Calculated properties

[DFT (r2SCAN)] AlNO2Zn2(1 0 0) (Cmc2_1): semilocal ionisation energy = 5.91 eV, semilocal electron affinity = 3.64 eV
[DFT (r2SCAN)] N4Pr2W (Fddd): formation energy = -1.32 eV/atom
[HSEsol] potassium hexafluoroyttrate (P2_1/c): calculated band gap = 8.74 eV
[hybrid DFT (HSE06)] lithium lead triiodide (P2_1/m): calculated least direct gap = 3.42 eV, calculated band gap with spin-orbit coupling = 2.52 eV
[RPBE] L12 MnNi3(1 1 1) (Pm-3m): adsorption energy of H by RPBE = -0.51 eV, adsorption energy of N by RPBE = -0.18 eV, adsorption energy of H less that of N by RPBE = -0.33 eV
[r²SCAN+rVV10] Se4N4 (C2/c): volume = 18.1 Å³/atom
[hybrid DFT (HSE06)] B2LiO5Sc (P-1): volume = 10.5 Å³/atom
[r²SCAN+rVV10] GeScTa (I4/mmm): formation energy = -0.66 eV/atom
[r²SCAN+rVV10] antiperovskite Ca3SnO (Pm-3m): magnetic moment = 0.00 μB/atom
[r²SCANh] LuBi7Ti16O44 (P1): volume = 12.1 Å³/atom
[DFT (r2SCAN)] Cu4Si (I4/m), point defect He_i: binding energy of one added He atom = -3.85 eV, volume that one added He atom takes up = 13.2 Å³, change of the cell's net moment with one He atom added = 0.00 μB
[DFT (r2SCAN)] Hf3NiGe3 (C2/m), (10-1) surface, no spin: surface energy = 1.86 J/m2